At the r²SCAN molecular dynamics level, the recoil ejection of F from the surface of initially bare Si(100), with buckled dimers (p(2×2)), then modified (added F: 6.8 per nm²) (kick along the outward normal to the F atom, which has 1 F-Si bond to the surface and is outermost, 1.18 nm² cell at 0 K) (remark: this method missed its lab check on differences between elements' cohesive energies) shows a minimum recoil kinetic energy needed to escape the surface of 6.79 eV and a ratio of the threshold recoil energy T$_{th}$ to the fixed-atom removal energy E$_{rem}$ of 1.19.